{"compound": "a-InGaZnO (In:Ga:Zn = 5:1:3)", "system": "In atom (bonded to 6 O; 2.33 Å from the defect) at interstitial H (charge -1; as a hydroxyl; nearest metals In at 2.3 Å, Zn at 2.5 Å, In at 2.5 Å, In at 2.7 Å and Zn at 3.0 Å)", "method": "r2SCAN", "remark": "not checked against measurements; a learned potential made the glass; metals trap two of the electrons, and in HSE06 such forms are almost never as stable as charge +1; includes a lasting rearrangement of the glass; without the cell's charged background, about 0.2 eV higher per unit of positive charge; with the core hole its sign may differ", "initial-state In 1s core-level shift (CLS) from the mean In binding energy in the defect-free film [eV]": 0.17, "initial-state contribution to the In 1s binding energy shift, referenced to the same atom with no defect present [eV]": 0.21}
{"compound": "SiH3SiH2 adsorbed on the Co/Si-terminated (100) surface of CoSi precovered with 1.3 iPr-amd per nm²", "system": "1.56 nm² cell, iPr-amd: N,N'-diisopropylacetamidinate", "method": "optB88-vdW//rev-vdW-DF2", "remark": "the same calculation in rev-vdW-DF2 missed its lab check on clean surfaces; the clean surface's cell may differ in width", "change in adsorbate binding energy from the clean surface (positive = weakened, negative = strengthened) [eV]": -0.15}
{"compound": "homogeneous gas-phase protolytic reaction between Rh(CH3O)F5 and CH3OH producing Rh(CH3O)2F4 and HF", "method": "PBE0-D3(BJ)//ωB97X-D3(BJ)", "remark": "the same calculation in ωB97M-V missed its lab check on activation energies; spin-contaminated; a ground state's spin is unsure", "activation enthalpy ΔH‡ at 298 K for the doublet pathway from isolated reactants [kJ mol⁻¹]": 64.3}
{"compound": "Br loss from SiHBr2* to give SiHBr* and Br* on the Si-terminated (10-11) facet of hexagonal-phase MoSi2", "method": "RPBE//rev-vdW-DF2", "remark": "the surface itself rearranges; a bond is so stretched that an adsorbate may be little more than its pieces; the path may not begin at the reactant's pose", "energy barrier for the surface reaction from the adsorbed initial state [eV]": 0.29}
{"compound": "isolated W adatom on Rh(111) covered with 0.25 ML of C", "method": "RPBE", "remark": "the same calculation in r2SCAN+rVV10 missed its lab check on metal adatoms; the adatom is metastable, as it's lower once it enters or rearranges the surface; the added element's arrangement is assumed", "E_b of the adatom relative to the free atom (negative = bound) [eV]": -7.241}
{"compound": "*CH3CH(CH3)OH → *CH3CH(CH3)O + *H on C2H5*-precovered Ru(0001), 4.9 C2H5* nm⁻²", "system": "1.02 nm² cell", "method": "harmonic transition-state theory on RPBE//rev-vdW-DF2", "remark": "the layer has a lower arrangement that the search missed; the search may have missed a lower arrangement of the layer; any barrier to entering the layer is left out; may be too fast, as any rise to the separated fragments isn't counted", "log10 of the unblocked reaction probability per gas-surface encounter at 300 °C (no blocking by the layer)": -16.6}
{"compound": "O vacancy filled by one H in amorphous In-Hf-Zn oxide, In:Hf:Zn atomic ratio 3:1:2", "system": "mean over sites, Fermi level at the conduction band minimum, against ½O2 and ½H2", "method": "HSE06 (relaxed in HSE06)", "remark": "a learned potential made the glass; not checked against measurements", "energy of formation for charge state +1 [eV]": 3.53}
{"compound": "a-InGaZnO (In:Ga:Zn = 1:2:1)", "system": "11 non-hydroxyl O atoms (those within 4 Å of the defect) at interstitial H (charge -1; as a hydroxyl; nearest metals Zn at 2.3 Å, Zn at 2.4 Å, Ga at 2.6 Å, Zn at 2.8 Å and Ga at 3.1 Å)", "method": "r2SCAN", "remark": "not checked against measurements; a learned potential made the glass; metals trap two of the electrons, and in HSE06 such forms are almost never as stable as charge +1; without the cell's charged background, about 0.2 eV higher per unit of positive charge", "average initial-state O 1s core-level binding energy shift relative to the same atoms in the defect-free structure [eV]": -0.12}